According to r²SCAN ΔSCF on HSE06 geometries, an O atom (bonded to 3 Hf at 2.02 to 2.28 Å; 5.2 Å from the defect's centre; 3.2 Å into the amorphous HfO2 from the SiO2/HfO2 interface nearest the channel's lower face) at interstitial H (charge +1; 5.2 Å into the amorphous HfO2 from the SiO2/HfO2 interface nearest the channel's lower face) in a stack of HfO₂/SiO₂ (IL)/Si(110) (remark: atoms' shifts narrowly missed their lab check; one small model of the interface; includes a wider rearrangement of the stack; a final state kept from drawing electrons into an empty level; includes this model's interface dipole) has a core-level O 1s binding-energy shift (relative to the mean line inside the amorphous SiO2 on the channel's upper face without the defect) of -1.31 eV.